Within HSE06, trigonal HgSe [#154] (+2.4% uniaxial strain parallel to [1-100]) is found to have a computed min. direct gap of 2.139 eV. When unstrained HgSe (F-43m) is measured, the band gap is 0.0 eV (zero-gap material).
trigonal AuNiCo6In4 [#156] was studied in vdW-DF2, where its net magnetization equals 0.60 μB per atom.
Within RPA@r²SCAN, tetragonal Cd3WN4 [#121] (remark: doubtful: it includes the strain energy of another functional's geometry) is found to have a ΔEf of 0.04 eV atom⁻¹.
tetragonal Ag2CuSiO4 [#82] was studied in PBEsol, where its density of states N(E) averaged over approximately EF ± 0.2 eV equals 0.675 states/eV per atom, its DOS spin polarization near EF equals -76.43 % and its maximum spin magnetic moment on a single atom equals 0.497 Bohr magnetons.
Within PET-OMat-S (machine-learned potential), In4NAsP2 [P3m1] is found to have a ΔEf of -0.03 eV atom⁻¹.
monoclinic La4PdPt3Si4 [#5] (+2% (001) biaxial strain, out-of-plane dimension fixed) was studied in mBEEF, where its computed band-gap energy equals 0.00 eV.
Li7Al3 [C2/m] was studied in PET-MAD-S 1.6 (machine-learned potential), where its ΔEf equals -0.12 eV atom⁻¹.
rhombohedral CdSn3Se2Te2 [#160] was studied in SCAN, where its ΔEf equals -0.32 eV atom⁻¹.
monoclinic Fe2RuNi2Cu [#5] (++− spin pattern) was studied in HSEsol (remark: doubtful: the run may have ended in a false, metastable or unconverged electronic or spin state), where its energy difference E − E(ferromagnetic start) equals 87.19 meV per Fe atom.
tetragonal Ti2Ir [#140] (at the lattice parameters of Zr2Ir) was studied in r2SCAN, where its mean nearest-neighbour (NN) spacing equals 2.771 Å and its average Ti-site bond length (15 nearest neighbors) equals 3.293 Å.
hexagonal VPtAl [#194] (nonmagnetic calculation) was studied in LDA, where its density of states N(E) averaged over approximately EF ± 0.4 eV equals 1.042 states/eV per atom and its energy relative to the ferromagnetically initialized configuration equals -0.02 meV per V atom.
Within MACE-MPA-0 (machine-learned potential), tetragonal Zr4NbN4 [#87] is found to have a ΔEf of -1.50 eV atom⁻¹.